Computed values

DFT (PBEsol) run on AlLaS₂ (Pmn2₁) finished: ε(0) = 27.6
DFT (PBEsol) run on ordered CaS₀.₇₅Se₀.₂₅ (P4/mmm), external pressure of 0.5 GPa finished: ε(0) = 11.8
DFT (r2SCAN) run on Mg₃PBrI₂ (Pm) finished: ε(0) = 6.4
DFT (r2SCAN) run on Sn₂LiNaF₆ (R3) (remark: doubtful) finished: ε(0) = 6.6
DFT (PBEsol) run on GaSbO₃ (R3m), external pressure of 1.5 GPa finished: ε(0) = 18.0
DFT (r2SCAN) run on Lu₃LaN₂Se₂F₂ (Cm), +1% biaxial strain in (010), no Poisson relaxation finished: ε(0) = 15.1
DFT (PBEsol) run on Zn₃Se₂Te (Imm2), -3% biaxial strain parallel to (001) (remark: doubtful) finished: ε(0) = 10.7
DFT (PBEsol) run on CsBrF6 (R-3m) finished: ε(0) = 7.4
r²SCAN+D4 run on LiLuC2O6 (R-3), +1.6% uniaxial strain along [0001] finished: ε(0) = 10.7
DFT (PBEsol) run on ordered Ga₀.₂₅Al₀.₇₅P (P3m1), fixed GaAl₃As₄ cell finished: ε(0) = 12.1
DFT (r2SCAN) run on CdBeSe₂ (Cm), -0.75% biaxial strain parallel to (010) finished: ε(0) = 9.4
DFT (PBEsol) run on BaB₂GeO₆ (R3̄), uniaxially strained by -0.75% along [0001] finished: ε(0) = 10.6
DFT (PBEsol) run on ordered AlP₀.₅As₀.₅ (P3m1), uniaxially strained by -1.5% along [0001] finished: ε(0) = 11.0
DFT (PBEsol) run on TaLiNa₂S₄ (P4̄2m) finished: ε(0) = 3.5
DFT (PBEsol) run on ScK₂SbTe₃S (Pm) finished: ε(0) = 21.6
DFT (PBEsol) run on NaKC₂N₂ (C2/c) finished: ε(0) = 5.8
DFT (PBEsol) run on NaPtPS4 (I4/mcm) finished: ε(0) = 8.1
DFT (r2SCAN) run on Mg₂Cd₃SeTe₄ (I4̄m2) finished: ε(0) = 9.2
DFT (LDA) run on KBrF2 (P63/mmc), on the lattice of RbBrF2 finished: ε(0) = 6.0
r²SCAN+D3(BJ)-ATM run on HfMgF₆ (C2/m) finished: ε(0) = 5.3
DFT (PBEsol) run on GaCdInF₆ (P312), +2.4% biaxial strain parallel to (0001) finished: ε(0) = 11.8
DFT (PBEsol) run on Pb₃SnMo₄O₁₆ (R3) finished: ε(0) = 18.0
DFT (PBEsol) run on diamond (carbon) finished: ε(0) = 5.8 [lab value: static permittivity 5.5 (diamond, 298 K)]
DFT (r2SCAN) run on GaTlFr₂Cl₆ (Fm3̄m), fixed Fr₂TlInCl₆ cell finished: ε(0) = 16.8